Simulation summary

- P63mc phase of ZnO incorporating 2.6×10²¹ Sc atoms per cm³ in place of 6.25% of its Zn atoms, periodic array of neutral dopants, at the undoped r2SCAN lattice, no spin-orbit coupling: HSE06 on r²SCAN geometries (remark: not checked against measurements) dopant scattering potential for electrons (rms matrix element times cell volume, between states 0.60 Å⁻¹ apart and 1.05 eV from the band edge) 14 eV Å³
- dissociative attachment process e + MoCl(CO)3 → Cl + Mo(CO)3⁻ in the gas phase: B2GP-PLYP-D3(BJ)//ωB97X-D3(BJ) (remark: not checked against measurements) thermochemical threshold energy at 0 K 2.19 eV
- zinc-blende SiGe, B_Ge–V_Si, an ordered alloy, charge 0, spin 1/2, about Cs symmetry, nucleus: Si with 4 Ge at 2.40 to 2.41 Å, 6.08 Å from the atom with the most spin, mean of 2 alike: PBEsol on HSE06 geometries (remark: the isotropic part lacks core polarization) isotropic ²⁹Si hyperfine coupling a -13.2 MHz, axial ²⁹Si hyperfine coupling b (A∥ = a + 2b) -2.38 MHz
- amorphous InGaZnO4 of low density (5.53 g/cm³), O atom (neighbours Ga at 1.85 Å (which has 4 O), Zn at 2.04 Å (5 O), In at 2.10 Å (6 O); 3.09 Å from the defect) at an O vacancy holding one H (charge -1; as H on metal; the missing O was bonded to 2 In, 1 Ga and 1 Zn; nearest metals Zn at 1.6 Å, In at 2.0 Å, In at 2.7 Å, Ga at 3.3 Å and Zn at 3.4 Å): HSE06 on r²SCAN geometries (remark: such values missed their lab check; a learned potential made the glass; metals trap two of the electrons, and in HSE06 such forms are almost never as stable as charge +1; includes a lasting rearrangement of the glass) quadrupole coupling C_Q of ¹⁷O 4.12 MHz, field-gradient asymmetry η 0.56
- elementary step RuCl2(CO)2* + * → RuCl2(CO)* + CO* on Ru(0001): rev-vdW-DF2 (remark: this method puts whole depositions too far uphill) reaction energy (each species adsorbed separately) 0.32 eV
- gaseous NCl2⁺, singlet, cation of: nitrogen dichloride: ωB97X-D3(BJ) harmonic wavenumber (mode 1 of 3 in ascending order) 390 cm-1, harmonic wavenumber (mode 2 of 3 in ascending order) 836 cm-1, harmonic wavenumber (mode 3 of 3 in ascending order) 974 cm-1
- oxygen vacancy (V_O) in amorphous indium gallium oxide with In:Ga = 1:1, 180-atom sample no. 7: r²SCAN + transition-state theory (remark: a learned potential made the glass; not checked against measurements; corrected for the glass's own relaxation) log10 of the defect's diffusivity in cm²/s (at 100 °C, Fermi level at the conduction band minimum, with trapping at charge 0) -19.6, log10 of the defect's diffusivity in cm²/s (at 200 °C, Fermi level at the conduction band minimum, with trapping at charge 0) -16.0, log10 of the defect's diffusivity in cm²/s (at 300 °C, Fermi level at the conduction band minimum, with trapping at charge 0) -13.8, log10 of the defect's diffusivity in cm²/s (at 400 °C, Fermi level at the conduction band minimum, with trapping at charge 0) -12.2
- subsurface interstitial F under the Ir(111) surface, the most weakly bound atom of an adsorbed layer of 10.3 F atoms/nm² (6 per cell), with the others left on the surface, most stable site 2.15 to 4.3 Å deep: r²SCAN+rVV10 on rescaled rev-vdW-DF2 geometries (remark: the same calculation in rev-vdW-DF2 missed its lab check on pure metals) energy relative to F on the surface 6.22 eV